DFT results

Formula & Space group & System & Functional & Remark & Result \\
\hline
NaNbN2 & P2/c & - & DFT (r2SCAN) & - & formation enthalpy -1.00 eV atom⁻¹ \\
NaLiLa6Co4Zn2B4 & P4mm & - & r2SCAN+rVV10 & - & formation enthalpy -0.29 eV atom⁻¹ \\
Y$_2$MnIr$_5$B$_2$ & P4/mbm & - & DFT (r2SCAN) & - & formation enthalpy -0.75 eV atom⁻¹ \\
Ti2V3C4 & C2/m & - & DFT (r2SCAN) & - & total magnetic moment per atom 0.00 Bohr magnetons per atom \\
Ca$_3$TeSe$_2$ & Immm & - & the study of doping limits (r2SCAN+rVV10, against HSE06's band edges) & - & lowest Fermi level attainable by p-type doping, referenced to the VBM -0.58 eV; upper limit of the Fermi level under n-type doping, measured down from the CBM -1.17 eV; larger of the n-type and p-type doping limits -0.58 eV \\
Ba4Sm2Cu5SbO14 & P4/mbm & - & DFT (r2SCAN) & - & volume per atom 14.0 Å³ per atom \\
Hf$_3$CoPt$_2$Sn$_3$ & Imm2 & - & DFT (r2SCAN) & the magnetic order is undecided & site magnetic moment (max.) 0.74 μ_B; volume magnetization μ$_{0M}$ 0.04 T; absolute spin polarisation at the Fermi level 61 %; energy of the lowest non-ferromagnetic order relative to the ferromagnetic state 0.0 meV per magnetic atom \\
TaCoNi$_2$(010) slab & Pmmn & - & DFT (r2SCAN) & - & surface energy γ 2.64 J m⁻² \\
Ti$_3$NbVO$_{11}$ & P2$_1$/m & - & r2SCAN+rVV10 & - & formation enthalpy -3.03 eV atom⁻¹ \\
Ag2ZnTiS4 & I-4 & (110) surface & DFT (r2SCAN) & - & surface energy γ 0.52 J m⁻² \\
TiWC$_2$ & I4$_1$/amd & point defect H$_\text{i}$ & DFT (r2SCAN) & - & change in total magnetization of the cell upon insertion of one H atom 0.00 μ_B \\
WPd$_2$Ag & P6$_3$/mmc & - & DFT (r2SCAN) & - & volume per atom 15.7 Å³ per atom \\